Computed values

Formula	System	Method	Remark	Result
amorphous LaAlO3	reaction Al-O + NH3 → Al-NH2 + H-O of one molecule with one Al-O bond, at one 1.78 Å bond picked for a low transition state, with the attacked Al bonded to 4 O, and the leaving O to 2 Al and 2 La at angles of 99°, 109° and 136° to the bond	transition-state theory on r2SCAN+rVV10	not checked against measurements; a learned potential made the glass; other bonds change too; no tunnelling or back reaction	base-10 logarithm of the ZPE-inclusive rate prefactor in s⁻¹ at 25 °C 15.2; base-10 logarithm of the ZPE-inclusive rate prefactor in s⁻¹ at 400 °C 14.0; base-10 logarithm of the ZPE-inclusive rate prefactor in s⁻¹ at 900 °C 13.6
non-crystalline La2Si2O7	reaction La-O + H2 → La-H + H-O of one molecule with one La-O bond, breaking one 2.36 Å bond picked so that both TS and product lie low in energy, where the target La has 7 bonds to O and the outgoing O has 3 to La, the breaking one meeting the others at 109° and 110°	transition-state theory on r2SCAN+rVV10	not checked against measurements; a learned potential made the glass; includes the molecule's move from another atom, where it may react more easily; the attacked bond doesn't fully break; no tunnelling or back reaction	base-10 logarithm of the ZPE-inclusive rate prefactor in s⁻¹ at 25 °C 14.1; base-10 logarithm of the ZPE-inclusive rate prefactor in s⁻¹ at 400 °C 13.4; base-10 logarithm of the ZPE-inclusive rate prefactor in s⁻¹ at 900 °C 13.1
non-crystalline As2Se3	reaction Se-Se + H2O → Se-OH + H-Se of one molecule with one Se-Se bond, at one 2.36 Å bond picked for a low product, with the attacked Se bonded to 1 Se and 1 As, and the leaving Se to 1 Se and 1 As at an angle of 108° to the bond	transition-state theory on r2SCAN+rVV10	not checked against measurements; a learned potential made the glass; other bonds change too; the highest of 2 saddles; a higher saddle may lie on the way; no tunnelling or back reaction	base-10 logarithm of the ZPE-inclusive rate prefactor in s⁻¹ at 900 °C 11.6
amorphous organosilicate dielectric (SiCOH) containing one -CH3 group per silicon atom (simulated as Si22C22O33H66)	reaction Si-CH3 + H2S → Si-SH + CH4 of one molecule with one Si-CH3 bond, single site chosen for a low-energy transition state: bond length 1.84 Å, Si under attack with 3 O and 1 C neighbors, departing C with 3 H and 1 Si neighbors and angles to the bond of 111°, 111° and 112°	transition-state theory on r2SCAN+rVV10	not checked against measurements; the glass is a bond-switching model; no tunnelling or back reaction	base-10 logarithm of the ZPE-inclusive rate prefactor in s⁻¹ at 25 °C 12.0; base-10 logarithm of the unimolecular rate constant in s⁻¹ for reaction of the pre-reactive complex at 400 °C -5.6; log10 of the reaction rate per bond in s⁻¹ at 400 °C, in equilibrium with the gas at 1 bar -9.0; base-10 logarithm of the ZPE-inclusive rate prefactor in s⁻¹ at 400 °C 11.6; base-10 logarithm of the unimolecular rate constant in s⁻¹ for reaction of the pre-reactive complex at 900 °C 1.6; log10 of the reaction rate per bond in s⁻¹ at 900 °C, in equilibrium with the gas at 1 bar -2.7
amorphous GeSe	reaction Ge-Ge + NH3 → Ge-NH2 + H-Ge of one molecule with one Ge-Ge bond, at one 2.6 Å bond picked as typical, with the attacked Ge bonded to 3 Se and 1 Ge, and the leaving Ge to 2 Se and 1 Ge at angles of 94° and 103° to the bond	transition-state theory on r2SCAN+rVV10	not checked against measurements; a learned potential made the glass; other bonds change too; includes the molecule's move from another atom, where it may react more easily; the attacked bond doesn't fully break; no tunnelling or back reaction	base-10 logarithm of the ZPE-inclusive rate prefactor in s⁻¹ at 25 °C 15.9; base-10 logarithm of the unimolecular rate constant in s⁻¹ for reaction of the pre-reactive complex at 400 °C 0.0; base-10 logarithm of the ZPE-inclusive rate prefactor in s⁻¹ at 400 °C 14.3; base-10 logarithm of the unimolecular rate constant in s⁻¹ for reaction of the pre-reactive complex at 900 °C 5.7; base-10 logarithm of the ZPE-inclusive rate prefactor in s⁻¹ at 900 °C 13.9
BSG oxide with a 4:15 B-to-Si atomic ratio (simulation cell Si30B8O72)	reaction Si-O + HCl → Si-Cl + H-O of one molecule with one Si-O bond, one scissile bond of 1.62 Å selected for a low-lying transition state, with 4 O around the target Si and 2 Si around the leaving O, whose other bond is at 127° to it	transition-state theory on r2SCAN+rVV10	not checked against measurements; the glass is a bond-switching model; rough, as the saddle's unstable mode wasn't resolved; no tunnelling or back reaction	base-10 logarithm of the ZPE-inclusive rate prefactor in s⁻¹ at 900 °C 11.1
non-crystalline Si4O5N2	reaction Si-N + HBr → Si-Br + H-N of one molecule with one Si-N bond, single site selected for low E_TS, d(Si–N) = 1.75 Å, attacked Si bonded to 2 O + 2 N, leaving N to 3 Si, ∠Si–N–Si = 115° and 129° from this bond	transition-state theory on r2SCAN+rVV10	not checked against measurements; a learned potential made the glass; the attacked bond doesn't fully break; no tunnelling or back reaction	base-10 logarithm of the ZPE-inclusive rate prefactor in s⁻¹ at 900 °C 12.7
amorphous GeS2	reaction Ge-S + H2 → Ge-H + H-S of one molecule with one Ge-S bond, at one 2.14 Å bond picked for a low product, with the attacked Ge bonded to 3 S, and the leaving S to 2 Ge at an angle of 104° to the bond	transition-state theory on r2SCAN+rVV10	not checked against measurements; a learned potential made the glass; the attacked bond doesn't fully break; no tunnelling or back reaction	base-10 logarithm of the ZPE-inclusive rate prefactor in s⁻¹ at 25 °C 9.7; base-10 logarithm of the unimolecular rate constant in s⁻¹ for reaction of the pre-reactive complex at 400 °C -0.1; log10 of the reaction rate per bond in s⁻¹ at 400 °C, in equilibrium with the gas at 1 bar -1.9; base-10 logarithm of the ZPE-inclusive rate prefactor in s⁻¹ at 400 °C 9.2; base-10 logarithm of the unimolecular rate constant in s⁻¹ for reaction of the pre-reactive complex at 900 °C 3.6; log10 of the reaction rate per bond in s⁻¹ at 900 °C, in equilibrium with the gas at 1 bar 1.8
organosilicate glass (SiCOH) with 25% of its bridges as Si-CH2-Si (Si32C16O48H32 model)	reaction Si-O + CH3OH → Si-OCH3 + H-O of one molecule with one Si-O bond, representative scissile bond of 1.62 Å, attacked Si center 4-fold coordinated by O, departing O 2-fold by Si with a bond angle of 128°	transition-state theory on r2SCAN+rVV10	not checked against measurements; the glass is a bond-switching model; rough, as the saddle's unstable mode wasn't resolved; no tunnelling or back reaction	base-10 logarithm of the ZPE-inclusive rate prefactor in s⁻¹ at 900 °C 11.0
PSG with a 1:8 P:Si atomic ratio (modeled as Si32P4O74)	reaction P-O + HBr → P-Br + H-O of one molecule with one P-O bond, at a representative 1.55 Å P–O bond, attacked P coordinated by 4 O, leaving O by 1 P and 1 Si, P–O–Si angle 152°	transition-state theory on r2SCAN+rVV10	not checked against measurements; the glass is a bond-switching model; rough, as the saddle's unstable mode wasn't resolved; no tunnelling or back reaction	base-10 logarithm of the ZPE-inclusive rate prefactor in s⁻¹ at 25 °C 11.1; base-10 logarithm of the unimolecular rate constant in s⁻¹ for reaction of the pre-reactive complex at 400 °C -6.2; log10 of the reaction rate per bond in s⁻¹ at 400 °C, in equilibrium with the gas at 1 bar -13.7; base-10 logarithm of the ZPE-inclusive rate prefactor in s⁻¹ at 400 °C 11.8; base-10 logarithm of the unimolecular rate constant in s⁻¹ for reaction of the pre-reactive complex at 900 °C 1.7; log10 of the reaction rate per bond in s⁻¹ at 900 °C, in equilibrium with the gas at 1 bar -5.9
amorphous hydrogenated silicon with 10 at.% hydrogen content (simulated as H12Si108)	reaction Si-H + HBr → Si-Br + H2 of one molecule with one Si-H bond, one bond of length 1.5 Å picked for a low product, attacked Si linked to 1 H and 3 Si, leaving H linked to 1 Si	transition-state theory on r2SCAN+rVV10	not checked against measurements; a learned potential made the glass; no tunnelling or back reaction	base-10 logarithm of the ZPE-inclusive rate prefactor in s⁻¹ at 25 °C 13.3; base-10 logarithm of the unimolecular rate constant in s⁻¹ for reaction of the pre-reactive complex at 400 °C 8.1; base-10 logarithm of the ZPE-inclusive rate prefactor in s⁻¹ at 400 °C 13.1; base-10 logarithm of the unimolecular rate constant in s⁻¹ for reaction of the pre-reactive complex at 900 °C 10.2; base-10 logarithm of the ZPE-inclusive rate prefactor in s⁻¹ at 900 °C 13.1
amorphous SiOₓ with x = 1.75 (modelled as Si40O70)	reaction Si-O + HBr → Si-Br + H-O of one molecule with one Si-O bond, at one 1.63 Å bond picked as typical, with the attacked Si bonded to 3 O and 1 Si, and the leaving O to 2 Si at an angle of 147° to the bond	transition-state theory on r2SCAN+rVV10	not checked against measurements; the glass is a bond-switching model; the attacked bond doesn't fully break; a higher saddle may lie on the way; no tunnelling or back reaction	base-10 logarithm of the ZPE-inclusive rate prefactor in s⁻¹ at 25 °C 13.7; base-10 logarithm of the unimolecular rate constant in s⁻¹ for reaction of the pre-reactive complex at 400 °C 7.6; log10 of the reaction rate per bond in s⁻¹ at 400 °C, in equilibrium with the gas at 1 bar -6.5; base-10 logarithm of the ZPE-inclusive rate prefactor in s⁻¹ at 400 °C 13.2; base-10 logarithm of the unimolecular rate constant in s⁻¹ for reaction of the pre-reactive complex at 900 °C 9.8; log10 of the reaction rate per bond in s⁻¹ at 900 °C, in equilibrium with the gas at 1 bar -1.4
Si-rich a-SiN:H with 13 at.% H (Si52N56H16 model)	reaction Si-Si + HCl → Si-Cl + H-Si of one molecule with one Si-Si bond, one representative reaction site, Si(a)–Si(b) = 2.41 Å, attacked Si(a) bonded to 1 H, 2 N, 1 Si, leaving Si(b) bonded to 3 N, 1 Si, ∠Si(a)–Si(b)–X = 107°, 110°, 111°	transition-state theory on r2SCAN+rVV10	not checked against measurements; the glass is a bond-switching model; other bonds change too; no tunnelling or back reaction	base-10 logarithm of the ZPE-inclusive rate prefactor in s⁻¹ at 900 °C 13.2
non-crystalline GeSe2	reaction Se-Se + H2 → Se-H + H-Se of one molecule with one Se-Se bond, at one typical 2.35 Å bond, attacked Se bonded to 1 Se and 1 Ge, leaving Se bonded to 1 Se and 1 Ge at 94° to the bond	transition-state theory on r2SCAN+rVV10	not checked against measurements; a learned potential made the glass; other bonds change too; no tunnelling or back reaction	base-10 logarithm of the ZPE-inclusive rate prefactor in s⁻¹ at 900 °C 11.2
borophosphosilicate glass with three B and two P to 14 Si (modelled as Si28B6P4O75)	reaction Si-O + H2S → Si-SH + H-O of one molecule with one Si-O bond, at one 1.6 Å bond picked for a low product, with the attacked Si bonded to 4 O, and the leaving O to 1 B and 1 Si at an angle of 140° to the bond	transition-state theory on r2SCAN+rVV10	not checked against measurements; the glass is a bond-switching model; no tunnelling or back reaction	base-10 logarithm of the ZPE-inclusive rate prefactor in s⁻¹ at 25 °C 12.6; base-10 logarithm of the unimolecular rate constant in s⁻¹ for reaction of the pre-reactive complex at 400 °C -5.9; log10 of the reaction rate per bond in s⁻¹ at 400 °C, in equilibrium with the gas at 1 bar -10.6; base-10 logarithm of the ZPE-inclusive rate prefactor in s⁻¹ at 400 °C 12.0; base-10 logarithm of the unimolecular rate constant in s⁻¹ for reaction of the pre-reactive complex at 900 °C 1.5; log10 of the reaction rate per bond in s⁻¹ at 900 °C, in equilibrium with the gas at 1 bar -3.9
non-crystalline SiO2 with 1 mol of OH per 6 mol of Si (simulation cell Si36O75H6)	reaction Si-O + HBr → Si-Br + H-O of one molecule with one Si-O bond, one scissile bond of 1.64 Å selected for a low-lying transition state, with 4 O around the target Si and 2 Si around the leaving O, whose other bond is at 125° to it	transition-state theory on r2SCAN+rVV10	not checked against measurements; the glass is a bond-switching model; the highest of 2 saddles; rough, as the saddle's unstable mode wasn't resolved; a higher saddle may lie on the way; no tunnelling or back reaction	base-10 logarithm of the ZPE-inclusive rate prefactor in s⁻¹ at 900 °C 10.6
H-free a-SiO_xC_y with 9 at.% C (cell composition Si42C10O64)	reaction Si-C + CH3OH → Si-OCH3 + H-C of one molecule with one Si-C bond, at a 1.92 Å scissile bond chosen as representative, where the attacked silicon has 2 O and 2 C ligands and the leaving carbon binds 4 Si, its other bonds at 100°, 110° and 113° to this one	transition-state theory on r2SCAN+rVV10	not checked against measurements; the glass is a bond-switching model; no tunnelling or back reaction	base-10 logarithm of the ZPE-inclusive rate prefactor in s⁻¹ at 900 °C 11.5